Simulation summary

hexagonal V₃Zn₃Al in P6₃/m, (0001) surface plane, 4.3 Å slab by DFT (PBEsol) → surface energy 1.8 J/m²
Na2PdSe2 in Cmc21, (100) surface, 7.4 Å film by MACE-MPA-0 (machine-learned potential) → surface energy 0.7 J/m²
orthorhombic Ta₃Mo in Pmma, (1 0 0) surface plane, 6.9 Å slab by vdW-DF-cx (remark: doubtful: it includes the strain energy of another functional's geometry) → surface energy 3.1 J/m²
orthorhombic VNbO₄ in Cmm2, (1 0 0) surface plane, 6.6 Å slab by HSE06 hybrid DFT (remark: doubtful: it includes the strain energy of another functional's geometry) → surface energy 0.9 J/m²
monoclinic Au₈InSn₂ in C2/m, (1 0 0) surface plane, 22.1 Å slab by vdW-DF3-opt1 (remark: doubtful: it includes the strain energy of another functional's geometry) → surface energy 0.7 J/m²
tetragonal Nb₂Au in P4/nmm, (1 0 0) surface plane, 6.7 Å slab by r2SCAN+rVV10 → surface energy 2.6 J/m²
tetragonal Hf₅In in P4/mmm, (1 1 0) surface plane, 8.8 Å slab by r2SCAN+SOC (remark: doubtful: it includes the strain energy of another functional's geometry) → surface energy 1.7 J/m²
orthorhombic PtSi, (1 1 0) surface plane, 9.1 Å slab by HISS (remark: doubtful: it includes the strain energy of another functional's geometry) → surface energy 1.6 J/m²
hexagonal PdNiGe in P6̄2m, (101̄0) surface plane, 10.8 Å slab by MACE-MPA-0 (machine-learned potential) → surface energy 1.4 J/m²
tetragonal Li₂TlAsS₄ in I4̄2m, (1 0 0) surface plane, 9.9 Å slab by r2SCAN meta-GGA → surface energy 0.3 J/m²
Pb4SnSSe4 in I4/m, (100) surface, 19.1 Å film by revTPSS (remark: doubtful: it includes the strain energy of another functional's geometry) → surface energy 0.3 J/m²
rhombohedral ordered AlP₀.₅As₀.₅ in R3̄m, (112̄0) surface plane, 3.6 Å slab by SCAN+rVV10 (remark: doubtful: it includes the strain energy of another functional's geometry) → surface energy 0.6 J/m²